[r2SCAN] PdPt5Sn2 (Pbam): energy of formation = -0.42 eV per atom
[r2SCAN+U] orthorhombic TaNpKO6 (Imma): energy of formation = -2.91 eV per atom
[r2SCAN+rVV10] C12H22Br2 (C2/c): energy of formation = -0.13 eV per atom
[r2SCAN] monoclinic Rb2N2F (C2/m): energy of formation = -1.24 eV per atom
[r2SCAN+rVV10] Ba2Sn3Bi4 (P-1): energy of formation = -0.48 eV per atom
[r2SCAN+U] triclinic MgMnVP2O8F2 (P1): energy of formation = -2.68 eV per atom
[r2SCAN] cubic HgEu (Pm-3m): energy of formation = -0.63 eV per atom
[r2SCAN] trigonal Y3As2P (P-3m1): energy of formation = -1.83 eV per atom
[r2SCAN] monoclinic Zn4Pd2Ca3 (C2/m): energy of formation = -0.47 eV per atom
[r2SCAN] hexagonal SnCuDy (P6_3mc): energy of formation = -0.68 eV per atom
[r2SCAN] cubic Ir7Co (Fm-3m): energy of formation = 0.00 eV per atom
[r2SCAN] cubic TlMgLi2 (Fm-3m): energy of formation = -0.22 eV per atom